Calculated properties

compound & symmetry & functional & energy of formation [eV per atom] \\
\hline
RaBe(PO4)F & #9 & DFT (r2SCAN) & -3.2 \\
Rb2LiCdBr5 & #36 & r2SCAN+rVV10 & -1.6 \\
Cs2NpBr5Cl & I4mm & r2SCAN+U & -2.0 \\
Y2Ru3Pd & #166 & DFT (r2SCAN) & -0.4 \\